Calculated properties

formula  functional  ΔE vs. quartz [kJ/mol per T]
ATS-type SiO2 molecular sieve at 2 bar and 240 K  PBE-D3(BJ)  10.2
ATS-type GeO2 molecular sieve at 8 bar and 305 K  PBE-D3(BJ)  13.8
AlPO4 molecular sieve with the ATO structure at 8 bar and 345 K  PBE-D3(BJ)  8.06